| Formula | Symmetry | Theory | Remark | Result |
|---|---|---|---|---|
| YPdP | P63/mmc | r²SCAN | - | nearest-neighbour Pd–P distance 2.40 Å; nearest-neighbour Y–Pd distance 3.05 Å |
| ScZr2In3 | Cmmm | r²SCAN | metallic, and in good metals electrons carry most of the heat | bulk modulus divided by modulus of rigidity 1.72; longitudinal wave speed c$_L$ 4.70 km/s; S-wave velocity V$_S$ 2.69 km/s; mean sound velocity v$_m$ 2.99 km/s; Debye temperature 317 K; κ$_{min}$ 0.71 W m-1 K-1 |